DFT results

Q: What does DFT-HSE06 give for neutral v_Sr in Sr2AlBiO6 (space group I4/m) (30 atoms per supercell) (remark: doubtful: a hybrid seldom loses a moment, so this one has probably kept a false state from its start)?
A: The calculated widest gap near the Fermi level is 3.159 eV, the calculated gap between filled and empty levels is 0.000 eV, the net spin moment of the cell is 0.000 μB and the largest spin moment on one atom is 0.000 μB.